Q: What does r²SCAN on r²SCAN+rVV10 geometries give for a C atom (bonded to O and 2 C; one of 2 alike) of intact adsorbed 2,2,6,6-tetramethyl-3,5-heptanedione (enol) on hydroxylated monoclinic HfO<sub>2</sub>(-111) surface (2.3 terminal OH/nm², 2.3 bridging OH/nm²) (θ = 0.57 nm⁻²) (remark: at best metastable, as a reacted form is lower)?
A: The Bader charge of C (ground state) is 0.49 e and the range of the initial-state C 1s shifts over the like atoms (highest less lowest) is 0.06 eV.

Q: What does r²SCAN on r²SCAN+rVV10 geometries give for a C atom (bonded to 3 H and C) of intact adsorbed EtNH2 on clean NiAl(110) slab (θ = 1.08 nm⁻²)?
A: The Bader charge of C (ground state) is -0.03 e.

Q: What does r²SCAN on r²SCAN+rVV10 geometries give for a C atom (bonded to 3 H and O; C-O 1.44 Å; one of 2 alike) of intact adsorbed SiPh(OMe)3 on dehydrated a-SiO<sub>2</sub> surface carrying free OH groups (1.4 per nm²) alongside strained, exposed Si atoms (θ = 0.69 nm⁻²) (remark: one small patch, and a learned potential made the glass; the surface is metastable, as it has a lower form; at best metastable, as a reacted form is lower)?
A: The Bader charge of C (ground state) is 0.48 e, the Bader charge of C (with the core hole, counting its charge) is -0.59 e, the adsorbate's gain of Bader electrons with the core hole (which overstates the charge transfer) is 0.07 and the range of the initial-state C 1s shifts over the like atoms (highest less lowest) is 0.09 eV.

Task: estimate the r²SCAN on r²SCAN+rVV10 geometries result for a C atom (in C4H10GaO; bonded to 2 H, C and Ga) of the adsorbed product of the step O-GaEt2* + N2O → O-GaEt(OEt)* + N2 (earlier: GaEt3 binds at O-H and loses Et as C2H6) on OH-terminated β-Ga<sub>2</sub>O<sub>3</sub>(010) with 5.8 terminal and 5.8 bridging hydroxyls per nm² (θ = 0.73 nm⁻²) (remark: the product may have lower forms).
Answer: Bader charge of C (ground state) -0.33 e, Bader charge of C (with the core hole, counting its charge) -1.15 e and adsorbate's gain of Bader electrons with the core hole (which overstates the charge transfer) 0.18

Task: estimate the r2SCAN meta-GGA result for a defect pair of substitutional C on the O site and substitutional Ga on the Hf site (C<sub>O</sub>–Ga<sub>Hf</sub>) in ordered Hf<sub>0.5</sub>Zr<sub>0.5</sub>O<sub>2</sub> in Pc, no. 7 (polar orthorhombic phase, Hf and Zr in alternate (001) planes, charge +1, on the O site with 2 Hf at 2.12 to 2.24 Å and 2 Zr at 2.15 to 2.26 Å, atom: C with 2 O at 1.46 to 1.50 Å, 1 Ga at 1.93 Å and 2 Zr at 2.36 to 2.79 Å, part of the defect).
Answer: Bader charge of C (ground state) 0.12 e

Q: What does r²SCAN on r²SCAN+rVV10 geometries give for a C atom (in C2H6N; bonded to 3 H and N; one of 2 alike) of the adsorbed product of the step Ti(NMe2)4 → Ti(NMe2)3* + NMe2* on clean Pt(111) (θ = 0.94 nm⁻²) (remark: the program warned about the relaxation's electronic state; the product may have lower forms)?
A: The Bader charge of C (ground state) is 0.34 e, the Bader charge of C (with the core hole, counting its charge) is -0.76 e, the adsorbate's gain of Bader electrons with the core hole (which overstates the charge transfer) is 0.65 and the range of the initial-state C 1s shifts over the like atoms (highest less lowest) is 0.10 eV.

Task: estimate the r²SCAN on r²SCAN+rVV10 geometries result for a C atom (bonded to 2 H and C, and to N of the surface) of intact adsorbed C2H4 on clean GaN(10-10) slab (θ = 1.01 nm⁻²).
Answer: Bader charge of C (ground state) 0.32 e, Bader charge of C (with the core hole, counting its charge) -0.77 e and adsorbate's gain of Bader electrons with the core hole (which overstates the charge transfer) 0.68

Task: estimate the r²SCAN on r²SCAN+rVV10 geometries result for a C atom (in CH3; bonded to 3 H, and to Si of the surface) of reacted InMe3 (split into CH3In (on C and Si), CH3 (on Si) and CH3 (on C)) on bare 4H-polytype SiC(11-20) (θ = 0.93 nm⁻²) (remark: other products may be lower).
Answer: Bader charge of C (ground state) -0.75 e, Bader charge of C (with the core hole, counting its charge) -1.37 e and adsorbate's gain of Bader electrons with the core hole (which overstates the charge transfer) 0.26

Q: What does r²SCAN on r²SCAN+rVV10 geometries give for a C atom (bonded to 2 C and N) of intact adsorbed aniline on hydroxyl-covered α-Al<sub>2</sub>O<sub>3</sub>(1-102) bearing 4.1 bridging and 4.1 terminal OH per nm² (θ = 0.82 nm⁻²)?
A: The Bader charge of C (ground state) is 0.32 e, the Bader charge of C (with the core hole, counting its charge) is -0.87 e and the adsorbate's gain of Bader electrons with the core hole (which overstates the charge transfer) is 0.11.

Task: estimate the r²SCAN on r²SCAN+rVV10 geometries result for a C atom (in C5H2F6O2; bonded to 3 F and C; one of 2 alike) of reacted hexafluoroacetylacetone (enol) (inserted into a surface Ge-Si bond) on Si0.5Ge0.5(100), with OH on each dimer's Si and H on its Ge, on alternate sides of the row (coverage 0.82 per nm²) (remark: one random arrangement of the alloy; other products may be lower).
Answer: Bader charge of C (ground state) 1.85 e and range of the initial-state C 1s shifts over the like atoms (highest less lowest) 0.34 eV

Task: estimate the r²SCAN on r²SCAN+rVV10 geometries result for a C atom (in C2H6In; bonded to 3 H and In; one of 2 alike) of the adsorbed product of the step N-H* + InMe3 → N-InMe2* + CH4 on TiN(111), with a full layer of NH in the places of the next N (coverage 1.08 per nm²) (remark: an idealized termination; the product may have lower forms).
Answer: Bader charge of C (ground state) -0.41 e and range of the initial-state C 1s shifts over the like atoms (highest less lowest) 0.07 eV

Task: estimate the r2SCAN meta-GGA result for C migration by the interstitial mechanism in TiSi2 in Cmcm (at the highest saddle for diffusion along [001], C next to 3 Si and 1 Ti).
Answer: Bader charge of C -2.42 e and Bader volume of C 13.3 Å³

Task: estimate the r²SCAN on r²SCAN+rVV10 geometries result for a C atom (bonded to 3 F and C; C-F 1.33 to 1.37 Å, C-C 1.53 Å) of intact adsorbed hexafluoroacetylacetone (enol) on bare MgO(100) (coverage 0.71 per nm²) (remark: at best metastable, as a reacted form is lower; a bond of the surface opens).
Answer: Bader charge of C (ground state) 1.78 e

Task: estimate the r²SCAN on r²SCAN+rVV10 geometries result for a C atom (in C5H5Mg; bonded to H, 2 C and Mg; one of 5 alike) of reacted MgCp2 (split into C5H5Mg (on Cu) and C5H5 (on Cu)) on bare Cu(100) (coverage 0.99 per nm²) (remark: other products may be lower; a charge-transfer final state, so the main line may lie higher).
Answer: Bader charge of C (with the core hole, counting its charge) -1.31 e and adsorbate's gain of Bader electrons with the core hole (which overstates the charge transfer) 0.56

Task: estimate the r²SCAN on r²SCAN+rVV10 geometries result for a C atom (in C12H29N3Ta; bonded to N and 3 C) of the adsorbed product of the step O-H* + Ta(NtBu)(NEt2)3 → O-Ta(NtBu)(NEt2)2* + HNEt2 on hydroxylated (0001) surface of hexagonal La<sub>2</sub>O<sub>3</sub> with 10.0 OH groups per nm² (θ = 0.83 nm⁻²) (remark: one of several forms of this termination; the surface is metastable, as it has a lower form; the product may have lower forms; a little less sure, as it converged slowly).
Answer: Bader charge of C (with the core hole, counting its charge) -0.61 e and adsorbate's gain of Bader electrons with the core hole (which overstates the charge transfer) 0.15

Q: What does r²SCAN on r²SCAN+rVV10 geometries give for a C atom (in C10H10Ni; bonded to H, 2 C and Ni; one of 8 alike) of reacted NiCp2 (inserted into a surface Si-Si bond) on silicon (100) surface (2×1) whose dimers each carry one hydrogen atom and one OH group, with all the groups on the same side of the row (θ = 0.85 nm⁻²) (remark: the surface is metastable, as it has a lower form; other products may be lower)?
A: The Bader charge of C (ground state) is -0.06 e, the Bader charge of C (with the core hole, counting its charge) is -1.24 e, the adsorbate's gain of Bader electrons with the core hole (which overstates the charge transfer) is 0.21 and the range of the initial-state C 1s shifts over the like atoms (highest less lowest) is 0.53 eV.